First-principles data

| Formula | System | Functional | Remark | Result |
|---|---|---|---|---|
| symmetric Σ11(113) grain boundary with a [1-10] tilt axis in fcc Ag | - | LAK + Landauer transport | the same calculation in r2SCAN missed its lab check | RA product 0.0640 fΩ m²; R̄ 5.28 %; areal Landauer conductance 0.8255 ×10¹⁵ S/m² |
| Σ19 (331)[1-10] symmetric tilt grain boundary in fcc Ir | - | PBEsol + SOC + Landauer transport | the same calculation in r2SCAN missed its lab check | RA product 0.687 fΩ m²; R̄ 56.6 %; areal Landauer conductance 0.8238 ×10¹⁵ S/m² |
| Σ9 (111)/(-1-15)[1-10] asymmetric tilt grain boundary in rock-salt TaC | - | LAK + Landauer transport | the same calculation in r2SCAN missed its lab check on pure metals' clean boundaries; may not be converged | RA product 2.59 fΩ m²; R̄ (incident from (111) grain) 75.2 %; R̄ (incident from (-1-15) grain) 72.1 %; areal Landauer conductance 0.2840 ×10¹⁵ S/m² |
| (11-25)[1-100] symmetric tilt grain boundary of hcp Ti | - | r²SCAN + Landauer transport | this method missed its lab check; a lower structure may exist; may depend on the cell's size; its magnetic state is unsure | RA product 3.93 fΩ m²; R̄ 72.4 %; areal Landauer conductance 0.1841 ×10¹⁵ S/m² |
| W/Mo(4 ML)/W heterostructure with all layers bcc (110) | stack given from the bottom up, maximum strain 0.4%, parallel close-packed rows | LAK + Landauer transport | the same calculation in r2SCAN missed its lab check on sharp joins of pure metals; an idealized interface | RA product 0.210 fΩ m²; R̄ 12.8 %; areal Landauer conductance 0.6121 ×10¹⁵ S/m² |
| interface between two C11b WSi₂(110) slabs with an interlayer of 15.5 O atoms per nm² | lower layer first, close-packed rows parallel | LAK + Landauer transport | the same calculation in r2SCAN missed its lab check on sharp joins of pure metals; an idealized interface; sensitive to the cell, as the crystal has few channels; a lower structure may exist | RA product 98.5 fΩ m²; R̄ 92.5 %; areal Landauer conductance 0.009392 ×10¹⁵ S/m² |
| the asymmetric 27.8° grain boundary (2 -8 7)/(-10 4 1) (Σ13) in fluorite CoSi2 | - | LAK + Landauer transport | the same calculation in r2SCAN missed its lab check on pure metals' clean boundaries; a lower structure may exist; a form of nearly equal energy has another resistance | RA product 2.14 fΩ m²; R̄ (incident from (2 -8 7) grain) 63.2 %; R̄ (incident from (-10 4 1) grain) 62.9 %; areal Landauer conductance 0.2942 ×10¹⁵ S/m² |
| C54 TiSi2(001) / 4 atomic planes of rock-salt TiN(001) / C54 TiSi2(001) junction | bottom/middle/top, coincidence cell of 5:12:5 surface cells, strained by ≤ 3.9%, close-packed rows at 15° (middle vs bottom) and 15° (top vs middle), c > b > a | r²SCAN + Landauer transport | this method missed its lab check on sharp joins of pure metals; an idealized interface; may not be converged | RA product 3.86 fΩ m²; R̄ 66.7 %; areal Landauer conductance 0.1728 ×10¹⁵ S/m² |